DFT results

| crystal | system | method | remark | shortest Ru–Ru bond length [Å] | largest bonded Ru–Ru distance [Å] | Ru–Sn(ads) bond length [Å] |
|---|---|---|---|---|---|---|
| clean Ru(0001) | surface Ru atom (bonded to 9 Ru, and to Sn of the adsorbate; level with the adsorbate-free surface's top heavy atom; one of 2 alike) beside reacted SnCl4 (split into Sn (on Ru) and 4 × Cl (on Ru)), coverage 0.99 per nm² | r²SCAN+rVV10 | other products may be lower | 2.58 | 2.78 | 2.64 |